Calculated properties

crystal; case; functional; remark; removal energy at the easiest site found, with any ligands taken from the surface [eV]
clean p(2×2)-reconstructed Si(100) surface with asymmetric (buckled) dimers after uptake of 3.4 N atoms/nm²; removal of one surface atom as Si(g), 1.18 nm² surface cell; HSE06//r2SCAN+rVV10; "not checked against measurements; a rebuilt layer, which a real surface needn't reach; an upper bound"; 5.51
tetragonal SrTiO3(001) surface with SrO termination, bare to begin with, plus 5.0 adsorbed HBr per nm²; removal of one surface atom as H2O(g), 1.21 nm² surface cell; RPBE//r2SCAN+rVV10; "not checked against measurements; a rebuilt layer, which a real surface needn't reach; an upper bound"; 1.12